Simulation summary

- reaction in which (H3C)3Si–CF2CF3 eliminates C2F4: ωB97M-V (PySCF, def2-TZVPD) activation barrier 2.461 eV, energy of reaction 0.229 eV
- HF + F2(H3C)Si-OCF3 reaction: CCSD(T) at the basis limit activation barrier 1.082 eV, energy of reaction -0.441 eV